Calculations on ordered W0.5Mo0.5Al5 (P312) (+0.5% uniaxial deformation along [1-100]) with DFT-LDA yield a density of states N(E) averaged over approximately EF ± 0.4 eV of 0.196 states/eV per atom.
Calculations on NbWV2O8 (P2/m) (+2% uniaxial strain along [100], other dimensions held) with GGA-PBE yield a density of states N(E) averaged over approximately EF ± 0.4 eV of 0.490 states/eV per atom, an electron spin polarization in an energy window around EF of 70.04 %, a largest local magnetic moment (spin contribution) of 1.664 μB, a strain energy of 3.580 meV atom⁻¹ and a σ (uniaxial, tension positive) of 5.719 GPa.
With r²SCAN+rVV10, we obtain for B6Al2P7As (P3m1) a density of states N(E) averaged over approximately EF ± 0.4 eV of 0.143 states/eV per atom.
With PBE+D3(BJ), we obtain for W3VS6Se2 (P3m1) a density of states N(E) averaged over approximately EF ± 0.4 eV of 0.176 states/eV per atom, an electron spin polarization in an energy window around EF of -25.02 % and a largest local magnetic moment (spin contribution) of 0.708 μB.
With r2SCAN meta-GGA, we obtain for ZrPtSi (P4222) (+1% uniaxial strain along [100]) a density of states N(E) averaged over approximately EF ± 0.4 eV of 0.590 states/eV per atom.
With r2SCAN meta-GGA, we obtain for HfGeSi (P2) (under 8 GPa) (remark: doubtful) a density of states N(E) averaged over approximately EF ± 0.4 eV of 0.280 states/eV per atom.
Calculations on CoAgGa (P3m1) (NSP calculation) with vdW-DF-cx yield a density of states N(E) averaged over approximately EF ± 0.4 eV of 0.966 states/eV per atom and a relative energy (reference: run with ferromagnetic initial moments) of 50.32 meV per Co atom.
Calculations on ZrTa3Si2 (Pmc21) (-1.5% biaxial strain in the (001) plane) with GGA-PBEsol yield a density of states N(E) averaged over approximately EF ± 0.4 eV of 0.568 states/eV per atom, a strain energy of 8.501 meV atom⁻¹ and an average in-plane stress (tensile positive) of -5.509 GPa.
Calculations on NbW2MoSe8 (P3m1) with GGA-PBE yield a density of states N(E) averaged over approximately EF ± 0.4 eV of 0.214 states/eV per atom.
Calculations on Co3Ag (I4/mmm) (ferromagnetic (100) planes stacked antiferromagnetically) with GGA-PBE yield a density of states N(E) averaged over approximately EF ± 0.4 eV of 1.601 states/eV per atom, a largest local magnetic moment (spin contribution) of 1.792 μB and a relative energy (reference: run with ferromagnetic initial moments) of 160.7 meV per Co atom.
With r2SCAN meta-GGA, we obtain for C14 ZrMn2 a density of states N(E) averaged over approximately EF ± 0.4 eV of 0.864 states/eV per atom, an electron spin polarization in an energy window around EF of 16.15 % and a largest local magnetic moment (spin contribution) of 2.273 μB.
Calculations on KW2O4 (Fd-3m) (under 3 GPa) with GGA-PBE yield a density of states N(E) averaged over approximately EF ± 0.4 eV of 1.086 states/eV per atom.